DFT (r2SCAN) predicts that an In atom (bonded to 5 O; 3.91 Å from the defect) at an O vacancy (charge 0; the missing O was bonded to 4 In; nearest metals In at 1.9 Å, In at 2.1 Å, In at 2.2 Å, In at 2.4 Å and Zn at 3.5 Å) in amorphous In-Zn-O with In:Zn = 1:1 (remark: not checked against measurements; a learned potential made the glass; it may ionize in a larger cell; with the core hole its sign may differ) has an In 1s XPS binding energy shift (initial-state approximation) referenced to the mean of all In sites in the defect-free film of 0.08 eV and a defect-induced initial-state shift in the In 1s binding energy of the same atom of 0.01 eV. HSE06 + Boltzmann transport with a constant mean free path predicts that Li2MgIn (space group Fm-3m) (r2SCAN-optimized geometry) (remark: the same calculation in r2SCAN missed its lab check) has a low-field Hall coefficient R_0 at T = 295 K of 1.14 ×10⁻¹⁰ m³/C. HSE06 at r2SCAN's lattice gives interstitial N in diamond cubic Si (space group Fd-3m) (charge -1, C2 symmetry, local vibrational mode: the 2nd highest of 2) a harmonic frequency calculated in the 64-atom host supercell with one k-point of 689 cm⁻¹. PBEsol + Boltzmann transport with electron-phonon scattering gives B2 LaMg (space group Pm-3m) (remark: the same calculation in r2SCAN missed its lab check) a ρ_ph(295 K) of 40.2 μΩ·cm and an EMFP at 295 K (ρλ product / phonon-limited resistivity) of 3.61 nm. r2SCAN+rVV10//rev-vdW-DF2 predicts that CpH adsorbed on Al-terminated θ-CuAl2(001) (remark: the same calculation in rev-vdW-DF2 missed its lab check) has an adsorption energy E_ads (negative = bound) of -1.73 eV and a formation energy w.r.t. CH4(g) + H2(g) of 5.04 eV. transition-state theory on optB88-vdW//r2SCAN+rVV10 predicts that tetrakis(dimethylamido)molybdenum adsorbed on a full inhibitor layer of acetylacetone (enol) (bound by Hacac → C5H7O2* + ½ H2; 3.3 per nm²) on Mo(110) (clean surface) (supercell area of 1.54 nm²) (remark: not checked against measurements; with estimated vibrations) has an Arrhenius parameter E_a of molecular desorption at 250 °C of 0.78 eV, a log10[k_des,mol (s⁻¹)] at 150 °C of 9.3, a log10[k_des,mol (s⁻¹)] at 250 °C of 11.1 and a log10[k_des,mol (s⁻¹)] at 350 °C of 12.3. ωB97M-V//ωB97X-D3(BJ) gives the gas-phase dissociation Mo(iPrCp)2H → Mo(iPrCp)2 + H (remark: not checked against measurements) a bond dissociation energy (BDE) at 0 K of 2.62 eV. a collision-limit estimate on PBE0-D3(BJ) predicts that the gas-phase reaction Cr(C2H4)(CO)5 → Cr(C2H4)(CO)4 + CO (remark: not checked against measurements) has a log10(k∞,max/s⁻¹) at 200 °C of 2.7, a log10(k∞,max/s⁻¹) at 300 °C of 5.4 and a log10(k∞,max/s⁻¹) at 400 °C of 7.3. r2SCAN on r2SCAN+rVV10 geometries predicts that the 180° domain boundary on (10-10) in wurtzite Zn0.833Mg0.167O (IDB* zigzag wall, one random alloy configuration, 216-site supercell) (remark: not checked against measurements) has a domain wall energy of 161 mJ/m² and an average domain wall migration barrier per unit area for a one-step advance of a flat wall of 227 mJ/m². r2SCAN+rVV10 predicts that lone Sb adatom on a suspended h-BN sheet, one layer thick, with a tetravacancy of one N and its three neighbours, its 6 edge atoms replaced by O (where the adatom comes to rest) (remark: this method missed its lab check) has an out-of-plane distance from the center plane of the sheet of 2.68 Å. r2SCAN+rVV10 gives (cyclopentadienyl)tris(dimethylamido)hafnium adsorbed on a full inhibitor layer of trichloro(propyl)silane (bound by Si(nPr)Cl3 → SiC3H7Cl2* + Cl*; 2.0 per nm²) on Cu(111) (clean surface) (supercell area of 1.48 nm²) a shortest H–Cl distance between the molecule and an inhibitor (H in the molecule, Cl in the inhibitor) of 2.86 Å, a precursor Hf height above the top non-hydrogen atom of the undisturbed layer of 2.4 Å and a net molecular charge in the adsorbed state (Bader partitioning) of 0.05 e. r2SCAN+rVV10 predicts that layered hexagonal AlN doped with 8.33 cat% B, held flat (wz (0001) in-plane lattice, ε_∥ = +1%, 1 SQS, Al44B4N48) (remark: not checked against measurements) has an a-axis length of 3.092 Å and a unit-cell parameter c of 4.496 Å. HSE06//r2SCAN+rVV10 predicts that the removal of one surface atom as SCl2(g) on monolayer MoS2, after replacing 1.4 S per nm² by Cl (1.40 nm² cell) (remark: not checked against measurements; an upper bound) has a lowest-energy removal cost among the sites examined, any ligands taken off the surface of 6.76 eV. scalar-relativistic r2SCAN predicts that a neutral F atom interacting with a neutral Hg atom in vacuum (lowest electronic state found, unrestricted calculation) has a spin-squared expectation value ⟨S²⟩ at 1.2 Å of 0.75, a spin-squared expectation value ⟨S²⟩ at 1.3 Å of 0.75, a spin-squared expectation value ⟨S²⟩ at 1.4 Å of 0.75, a spin-squared expectation value ⟨S²⟩ at 1.5 Å of 0.75, a spin-squared expectation value ⟨S²⟩ at 1.6 Å of 0.75 and a spin-squared expectation value ⟨S²⟩ at 1.8 Å of 0.76. RPBE//rev-vdW-DF2 predicts that Al(CH3CH(CH2)CH3) on the Al/Rh-terminated RhAl(110) surface (remark: the same calculation in rev-vdW-DF2 missed its lab check) has a ΔE_f (vs. Al(s), CH4(g), H2(g)) of 1.92 eV. DFT (r2SCAN) predicts that Si DB with Si_2O backbonding near the interface of ZrO2/SiO2/Si(001) (depth 0.5 Å in the Si, lower (001) face against SiO2, interface 4) (remark: one site in one model; one charge is only metastable; the same calculation in HSE06 failed its lab check) has an energy of the +1/0 charge transition level above the valence-band maximum of silicon of -0.03 eV and an energy of the 0/-1 charge transition level above the valence-band maximum of silicon of 0.83 eV. HSE06 (relaxed in HSE06) + transition-state theory with r2SCAN prefactors gives oxygen vacancy (V_O) in a-Ga2O3 (structure 3, 180 atoms per cell) (remark: a learned potential made the glass; not checked against measurements) an activation energy of the defect diffusion coefficient, charge +2, 100–400 °C of 1.60 eV and a log10 of the diffusion pre-exponential factor D_0 in cm²/s, charge state +2, 100 to 400 °C of -2.0. r2SCAN-D4//ωB97X-D3(BJ) predicts that the gas-phase dissociative electron attachment e⁻ + mmp → CH3OCH2C(CH3)2 + O⁻ (parent molecule: 1-methoxy-2-methyl-2-propoxyl radical) (remark: not checked against measurements) has a thermochemical threshold at 0 K of 2.54 eV. DFT (r2SCAN) predicts that an H atom (neighbours Zn at 1.82 Å (which has 5 O), In at 1.93 Å (4 O); nearest O at 2.48 and 2.50 Å) at interstitial H (charge -1; as H on metal; nearest metals Zn at 1.8 Å, In at 1.9 Å, Zn at 2.9 Å, Ga at 3.0 Å and Zn at 3.2 Å) in amorphous 1:1:2 indium-gallium-zinc oxide (remark: such values missed their lab check, which had only other elements; a learned potential made the glass; usually not the lowest form at this charge) has a ²H quadrupolar coupling constant (C_Q) of 0.032 MHz and an electric-field-gradient (EFG) asymmetry η of 0.70. r2SCAN+rVV10 predicts that ZrCp(NMe2)3 adsorbed on dried amorphous SiO2, with strained, exposed Si and 1.4 free OH per nm² (adsorbed without dissociation, 0.69/nm²) (remark: partly dissociated, with a bond stretched by over 18%; one small patch, and a learned potential made the glass; the surface is metastable, as it has a lower form; at best metastable, as a reacted form is lower in r2SCAN+rVV10) has a shortest bond from adsorbate Zr to surface O of 2.07 Å, a shortest bond from adsorbate N to surface Si of 1.85 Å, a maximum change in Zr–N bond length upon adsorption of 0.461 Å, a maximum change in Zr–C bond length upon adsorption of -0.050 Å and a maximum change in C–N bond length upon adsorption of 0.041 Å. hybrid DFT (HSE06) gives LiRhSn4 (space group I4/mcm) (r2SCAN structure) a Sharvin conductance per unit area through the (001) plane of 0.315 ×10¹⁵ S/m², a Sharvin conductance per unit area through the (100) plane of 0.147 ×10¹⁵ S/m², a Sharvin conductance per unit area through the (110) plane of 0.145 ×10¹⁵ S/m², a Sharvin conductance per unit area through the (101) plane of 0.224 ×10¹⁵ S/m² and a Sharvin conductance per unit area through the (111) plane of 0.200 ×10¹⁵ S/m². HSE06 on r2SCAN geometries predicts that an O atom (bonded to 3 In and 1 Zn; 2.85 Å from the defect) at an O vacancy holding one H (charge +1; as H on metal; the missing O was bonded to 3 In and 1 Zn; nearest metals In at 2.0 Å, Zn at 2.5 Å, In at 2.6 Å, In at 2.8 Å and In at 3.0 Å) in amorphous In-Zn-O with In:Zn = 5:1 (remark: such values missed their lab check; a learned potential made the glass) has a ¹⁷O NMR quadrupolar coupling parameter C_Q of 1.09 MHz. DFT (r2SCAN) gives an H atom (neighbours In at 1.80 Å (which has 4 O), Zn at 1.80 Å (4 O); nearest O at 2.48 and 2.55 Å) at interstitial H (charge -1; as H on metal; nearest metals In at 1.8 Å, Zn at 1.8 Å, In at 3.0 Å, Zn at 3.1 Å and Zn at 3.2 Å) in amorphous 2:1:2 indium-gallium-zinc oxide (remark: such values missed their lab check, which had only other elements; a learned potential made the glass; usually not the lowest form at this charge) a ²H quadrupolar coupling constant (C_Q) of 0.041 MHz and an electric-field-gradient (EFG) asymmetry η of 0.79. r2SCAN + T-matrix and Boltzmann transport gives Nb on Mg's site in MgO (space group Fm-3m) (charge +3, no free-carrier scattering, 1e20 defects/cm³) (remark: this method missed its lab check on dopants that give free carriers) a lattice thermal conductivity at 300 K with defect scattering from the mass difference only of 44.4 W m⁻¹ K⁻¹. B2GP-PLYP-D3(BJ)//ωB97X-D3(BJ) predicts that gas-phase Si(SiH3)F2 fragmentation yielding SiF2 and SiH3 (remark: not checked against measurements) has a bond dissociation energy (BDE) at 0 K of 1.23 eV. r2SCAN+rVV10//rev-vdW-DF2 predicts that adsorbed CH3Cl on Si/Ti-terminated Ti5Si3(0001) (remark: the same calculation in rev-vdW-DF2 missed its lab check on binding energies; run without spin, with rev-vdW-DF2's change with spin added; the program warned about an electronic state; some starts fell apart, so it may be short-lived) has an adsorption free energy in the harmonic approximation at 200 °C and 10 Pa of 0.29 eV, an adsorption free energy in the harmonic approximation at 300 °C and 10 Pa of 0.51 eV and an adsorption free energy in the harmonic approximation at 400 °C and 10 Pa of 0.72 eV. rev-vdW-DF2 predicts that CH3C(CH)CH adsorbed on Si-terminated hexagonal MoSi2(10-11) has a shortest C–Si bond length between adsorbate and surface of 1.86 Å, a shortest C–Mo bond length between adsorbate and surface of 2.38 Å, a length of the longest C-H bond within the adsorbed species of 1.10 Å and a longest C-C bond length in the adsorbate of 1.51 Å. DFT (r2SCAN) predicts that an O atom (bonded to 3 In and 1 Ga; 3.01 Å from the defect) at interstitial H (charge +1; as a hydroxyl; nearest metals In at 2.5 Å, In at 2.7 Å, In at 2.7 Å, Ga at 2.8 Å and Ga at 2.9 Å) in amorphous In-Ga-O with In:Ga = 3:1 (remark: such values missed their lab check; a learned potential made the glass; includes a lasting rearrangement of the glass) has a ¹⁷O NMR quadrupolar coupling parameter C_Q of 2.72 MHz and an electric-field-gradient (EFG) asymmetry η of 0.68. HSE06 (relaxed in HSE06) gives the molecular N2 interstitial defect in amorphous GaZnO (Ga/Zn = 5/1) (site next to a void, relaxing at q = 0 to an N2 molecule with no N–metal bonds, Fermi level at the CBM, referenced to gas-phase N2) (remark: a learned potential made the glass; not checked against measurements; without dispersion; one site in one model) a charged-state formation energy (q = 0) of 0.88 eV. DFT (r2SCAN) gives a freestanding [111]-oriented nanowire, 0.44 nm in diameter, of zirconium nitride (ZrN) (space group Fm-3m) (Zr5N5 per period, 10 atoms in total) (remark: magnetic here, unlike the bulk, perhaps spuriously) a Fermi-level density of states D(E_F) after broadening (E_F lying in the energy gap) of 0.000 states/(eV atom). DFT (r2SCAN) gives an O atom (neighbours Ga at 1.87 Å (which has 4 O), Ga at 1.88 Å (4 O), In at 2.12 Å (4 O); 2.82 Å from the defect) at an O vacancy (charge +1; the missing O was bonded to 1 In, 1 Ga and 1 Zn; nearest metals Ga at 1.7 Å, In at 1.9 Å, Zn at 2.0 Å, Ga at 3.2 Å and Zn at 3.5 Å) in amorphous 2:1:1 indium-gallium-zinc oxide (remark: a learned potential made the glass; this form is never the stable one in HSE06) a N_s↑ − N_s↓ in the atom's PAW sphere of 0.006 electrons and an α minus β p-electron population in the atom's PAW sphere of 0.046 electrons. DFT (r2SCAN) predicts that 1/3[-1-123](11-22) slip in yttrium (Y) (space group P6_3/mmc) (remark: not checked against measurements) has an unstable stacking fault energy γ_usf with in-plane relaxation also allowed of 536 mJ/m² and a normalized displacement at the GSFE curve maximum, with sideways relaxation also allowed of 0.72.